{"formula": "H2O on O/Ru(0001) at an O precoverage of 3.9 atoms/nm²", "case": "surface cell area 1.02 nm²", "xc": "rev-vdW-DF2", "net atoms-in-molecules (AIM) charge of the adsorbate [e]": 0.08, "Δφ on adsorption [eV]": -0.54, "highest harmonic vibrational frequency of the adsorbate [cm-1]": 3626}
{"formula": "BuNH2 adsorbed on TiN(111), with a full layer of O in the places of the next N", "case": "molecular adsorption, coverage 1.08 nm⁻²", "xc": "r²SCAN+rVV10", "remark": "an idealized termination; a bond of the surface opens", "net QTAIM charge of the adsorbate [e]": 0.17, "ΔΦ [eV]": -2.34}
{"formula": "Si2H6/Ge(100)-(2×1)-H (one H bonded to each dimer atom)", "case": "molecular adsorption, coverage 0.78 nm⁻²", "xc": "r²SCAN+rVV10", "remark": "some Bader basins are ill defined", "net QTAIM charge of the adsorbate [e]": -0.03}
{"formula": "C2H4 on a (2×1)-O overlayer at threefold hollows on Mo(110), θ_O = 1/2 ML", "case": "molecular adsorption, coverage 0.89 nm⁻²", "xc": "r²SCAN+rVV10", "remark": "a bond of the surface opens", "net QTAIM charge of the adsorbate [e]": -0.59, "ΔΦ [eV]": -0.34}
{"formula": "Cu(111) with adsorbed SiI3", "xc": "rev-vdW-DF2", "remark": "some starts fell apart, so it may be short-lived", "net atoms-in-molecules (AIM) charge of the adsorbate [e]": -0.16, "adsorbate-induced work function change, one adsorbate per 0.9 nm² [eV]": -0.25, "highest harmonic vibrational frequency of the adsorbate [cm-1]": 273}
{"formula": "Ta(CH3O)5(NH3)(ads) on nitrogen-terminated ε-TaN(10-11)", "xc": "rev-vdW-DF2", "net atoms-in-molecules (AIM) charge of the adsorbate [e]": -0.56, "adsorbate-induced work function change, one adsorbate per 1.96 nm² [eV]": -0.80, "highest harmonic vibrational frequency of the adsorbate [cm-1]": 3452}
{"formula": "Rh(acac) adsorbed on Rh(211)", "case": "acac: acetylacetonate", "xc": "rev-vdW-DF2", "net atoms-in-molecules (AIM) charge of the adsorbate [e]": -0.19, "adsorbate-induced work function change, one adsorbate per 1.07 nm² [eV]": -0.73, "highest harmonic vibrational frequency of the adsorbate [cm-1]": 3060}
{"formula": "C2H4/α-cristobalite SiO2(101), single-silanol density 4.9 nm⁻²", "case": "molecular adsorption, coverage 0.61 nm⁻²", "xc": "r²SCAN+rVV10", "net QTAIM charge of the adsorbate [e]": 0.03, "adsorption-induced change in vacuum level, ΔE_vac [eV]": -0.16}